First-principles data

formula, space group, system, method, result
monoclinic Fe3NiPt2, "C2/m, #12", at a pressure of 6 GPa, DFT-r2SCAN, "near-Fermi-level density of states (DOS, window half-width ≈ 0.2 eV) 0.544 states/eV per atom; spin polarisation in the vicinity of the Fermi level -49.45 %; maximum local spin moment 3.143 μB"
nickeline (AsNi), -, -, r²SCAN+SOC, "near-Fermi-level density of states (DOS, window half-width ≈ 0.2 eV) 0.497 states/eV per atom; mean carrier speed at the Fermi energy 6.003 10⁵ m/s"
cubic FeInMn6O2, "Fm-3m, #225", -, LDA (VWN), "near-Fermi-level density of states (DOS, window half-width ≈ 0.2 eV) 0.623 states/eV per atom; spin polarisation in the vicinity of the Fermi level -11.95 %; maximum local spin moment 2.975 μB"
tetragonal Co3Si5Ta, "I-4m2, #119", -, DFT-r2SCAN, "near-Fermi-level density of states (DOS, window half-width ≈ 0.2 eV) 0.285 states/eV per atom; polycrystalline shear modulus in the Voigt-Reuss-Hill approximation 92.87 GPa; VRH Young's modulus 240.8 GPa; C11 335.9 GPa; C12 111.1 GPa; C13 145.9 GPa"